DFT results

We ran r²SCAN on HSE06 geometries on a native carbon interstitial in beta-SiC (3C polytype, charge 0, spin 1, about D2d symmetry, nucleus: C with 4 Si at 1.85 to 1.90 Å, 2.75 Å from the atom with the most spin, mean of 8 alike) (remark: in a test radical the isotropic part was over 25% off the all-electron value) and found that its isotropic ¹³C hyperfine coupling constant is 12.4 MHz and its b(¹³C) (where A∥ = a + 2b) is 1.67 MHz.